Computed values

According to r2SCAN meta-GGA, Rb2Ni3S4 (Fmmm) has a formation energy from the elements of -0.88 eV/atom.
At the r²SCAN+rVV10 level, C7H4EuO5P (Pna2_1) shows a formation energy from the elements of -1.03 eV/atom.